Computed values

At the LDA level, vanadium incorporated on the Ge sublattice in ZrGeO4 (#88) (1-in-8 replacement) (remark: doubtful: it includes the strain energy of another functional's geometry) shows a substitution energy of -1.48 eV.

At the PET-OMat-S (machine-learned potential) level, Ta incorporated on the Al sublattice (TaAl) in B8 AlAs (1-in-18 replacement) shows a substitution energy of 0.00 eV.